Calculated properties

When a gain peak (mostly the symmetric C-H stretch of CH2 bonded to C and N) in the infrared difference spectrum (after less before, reacting groups only, field normal to the surface, 20 cm-1 line width) of the step Si-H* + Hf(NEtMe)4 → Si-Hf(NEtMe)3* + HNEtMe on H–Si(100)(2×1) with one Si–H bond per dimer atom (cell area 1.2 nm²) is calculated with r2SCAN+rVV10 (remark: not checked against measurements; this method's intensities are noisy on Si and Ge, and weak ones by twofold or more; the product may have lower forms), the height-matched single-line IR intensity gained per simulation cell is 5.8 km/mol.
When a gain peak (mostly the scissor of NH2 bonded to two Si) in the infrared difference spectrum (after less before, reacting groups only, field normal to the surface, 20 cm-1 line width) of the step N-MoF5* + NH3 → N-MoF4(NH2)* + HF (earlier: MoF6 binds at N-H and loses F as HF; one surface proton had also moved) on (0001) surface of β-Si<sub>3</sub>N<sub>4</sub> bearing 6.0 NH<sub>2</sub> and 6.0 NH per square nanometer (cell area 1.5 nm²) is calculated with r2SCAN+rVV10 (remark: not checked against measurements; the product may have lower forms), the height-matched single-line IR intensity gained per simulation cell is 21 km/mol.
We ran r2SCAN+rVV10 on a gain peak (mostly the O-H stretch of hydrogen-bonded OH bonded to Si) in the infrared difference spectrum (after less before, reacting groups only, field normal to the surface, 20 cm-1 line width) of the step O-H* + SiMe2(NMe2)2 → O-SiMe(NMe2)2* + CH4 on (101)-oriented alpha-cristobalite SiO<sub>2</sub> with 4.9 Q3 Si-OH surface sites per nm² (cell area 1.6 nm²) (remark: not checked against measurements; the product may have lower forms) and found that its height-matched single-line IR intensity gained per simulation cell is 1000 km/mol.